First-principles data

Task: estimate the hybrid DFT (HSE06) result for a calcium atom occupying a zirconium lattice site neighboring a calcium atom occupying a zirconium lattice site in baddeleyite (ZrO2).
Answer: association energy (isolated defects minus complex) for EF = Ev + Eg/2 -0.65 eV and association energy (isolated defects minus complex) for n-type limit, EF = Ec -0.65 eV

Task: estimate the hybrid DFT (HSE06) result for a hafnium vacancy neighboring a fluorine atom occupying an oxygen lattice site in m-HfO2 (remark: v_Hf(-4) may not be converged).
Answer: association energy (isolated defects minus complex) for F_O^{1+} + V_Hf^{4-} → (F_O–V_Hf)^{3-} 1.89 eV

Q: What does DFT (r2SCAN) give for a zinc divacancy in wurtzite ZnO (remark: v_Zn–v_Zn(-4) may not be converged)?
A: The association energy (isolated defects minus complex) for V_Zn^{2-} + V_Zn^{2-} → (V_Zn–V_Zn)^{4-} is -1.40 eV.

Task: estimate the hybrid DFT (HSE06) result for a selenium atom occupying a sulfur lattice site neighboring a fluorine atom occupying a sulfur lattice site in molybdenite (MoS2) (space group #194) (remark: F_S–Se_S(-1) has its parts in two layers).
Answer: association energy (isolated defects minus complex) for F_S^{1-} + Se_S^{0} → (F_S–Se_S)^{1-} 0.04 eV